DFT results

Within r²SCAN, Ta-doped Zn2SnO4 (P4122), 12.5% Ta_Sn, 1.5×10²¹ cm⁻³ (periodically doped with neutral impurities, r2SCAN cell parameters from before doping) (remark: not checked against measurements) is found to have a change from spin-orbit coupling in the Fermi level's depth in the band (undoped host with as many electrons in rigid bands) of 0.000 eV.
2H-WS2 (P63/mmc) with Cl on 6.25% of the S sites (2.3×10²¹ cm⁻³) (bulk layered crystal, periodic array of neutral dopants, at the undoped r2SCAN+rVV10 lattice, site symmetry 3m, no spin-orbit coupling) was studied in LAK on r2SCAN+rVV10 geometries (remark: not checked against measurements; another form is close in energy, and other methods may prefer it; its carriers are neither clearly free nor bound), where its shift on doping of the fourth-lowest level into which the conduction band edge splits (majority spin) equals 0.123 eV and its spectral weight of the fourth-lowest level into which the conduction band edge splits (majority spin) equals 10 %.
Within r2SCAN+rVV10, Y-doped wurtzite ZnO with Y on 12.5% of cation sites and charge-compensating vacancies on 6.25% of cation sites (fully relaxed, single Zn39Y6O48 SQS) (remark: not checked against measurements) is found to have an electromechanical coupling kt² of 11.8 %.
Vanadium (V, which isn't a vacancy) on Si's site in 3C-SiC [F-43m] (3C polytype, charge 0, spin 1/2, about D2d symmetry, nucleus: C with 3 Si at 1.87 to 1.88 Å and 1 V at 1.96 Å, 1.96 Å from the atom with the most spin, mean of 4 alike) was studied in HSE, where its isotropic ¹³C hyperfine coupling a equals -19.2 MHz, its axial ¹³C hyperfine coupling b (A∥ = a + 2b) equals 0.86 MHz, its net spin on the atom (in its Voronoi cell) equals -0.017 electrons, its net s spin on the atom (in its PAW sphere) equals -0.003 electrons and its net p spin on the atom (in its PAW sphere) equals -0.020 electrons.
Within DD-RSH-CAM, ruthenium substituting for gallium (Ru_Ga) in luzonite Ga3AlAs4 [P-43m] (ordered phase of the alloy) is found to have a distance from the Ru atom to its nearest neighbour, As (charge +1) of 2.36 Å, a displacement of the Ru atom from the lattice site (charge +1) of 0.02 Å, a distance from the Ru atom to its nearest neighbour, As (charge 0) of 2.38 Å, a displacement of the Ru atom from the lattice site (charge 0) of 0.12 Å, a distance from the Ru atom to its nearest neighbour, As (charge -1) of 2.42 Å and a displacement of the Ru atom from the lattice site (charge -1) of 0.01 Å.
Within optB86b-vdW on r2SCAN geometries, scandium substituting for niobium (Sc_Nb) in NbN (niobium(III) nitride) [P-6m2] (remark: not checked against measurements) is found to have a solution energy (against bulk Sc and bulk Nb) of -0.24 eV.
Within optB88-vdW//rev-vdW-DF2, SiCl2F* → SiCl2* + F* on the Si/Ti-terminated C54-TiSi2(131) surface (lattice parameters a < b < c) (remark: not checked against measurements) is found to have a reaction energy (each species adsorbed separately) of -0.77 eV.
polar orthorhombic (Pca21) HfO2 with Al on 3.12% of the cation sites and P on 3.12% of the cation sites (stress-free, one quasi-random Hf30AlPO64 cell, single domain, axis 1 the long one and 3 along the polarization as counted from fluorite) was studied in r²SCAN (remark: not checked against measurements; a more distorted form of the stress-free polar phase is lower), where its piezoelectric constant d33 equals -1.5 pm/V, its piezoelectric constant d31 equals -7.8 pm/V, its piezoelectric constant d32 equals -2.1 pm/V, its piezoelectric constant d15 equals -6.1 pm/V, its piezoelectric constant d24 equals 8.2 pm/V and its piezoelectric constant d33,f of a clamped film (along c) equals -3.99 pm/V.
An O atom (bonded to 4 In; 3.28 Å from the defect) at an O vacancy (charge 0; the missing O was bonded to 3 In and 1 Ga; nearest metals Ga at 1.6 Å, In at 2.1 Å, In at 2.3 Å, In at 2.6 Å and In at 3.2 Å) in amorphous In-Ga-O with In:Ga = 1:1 was studied in HSE06 on r2SCAN geometries (remark: such values missed their lab check; a learned potential made the glass; the sign means little, as η is near 1), where its quadrupole coupling C_Q of ¹⁷O equals -3.06 MHz.
Within RPBE on r2SCAN geometries, a neutral Al vacancy in NbAl3 [I4/mmm] (remark: not checked against measurements) is found to have a formation energy (against bulk Al) of 2.06 eV.
Within r2SCAN ΔSCF, In on Ge's site next to Si on Ge's site in diamond-cubic Ge [Fd-3m] (at the measured lattice, charge -1, atom: Ge with 3 Ge at 2.43 Å and 1 In at 2.56 Å, 2.6 Å from the defect) (remark: such values missed their lab check; one k-point can split like atoms by about 0.3 eV) is found to have a core-level Ge 2p binding-energy shift (relative to the perfect crystal) of -0.61 eV, an initial-state part of the Ge 2p shift (relative to the perfect crystal) of -0.58 eV and a final-state (screening) part of the Ge 2p shift (relative to the perfect crystal) of -0.03 eV.
Within PBEsol on r2SCAN geometries, an added Co atom in a-Zn2SiO4 (lowest-energy site per supercell, averaged over supercells) (remark: not checked against measurements; a learned potential made the glass; charge or spin leaves the guest in some cells) is found to have a transition level above valence band (+2/0) of 1.81 eV.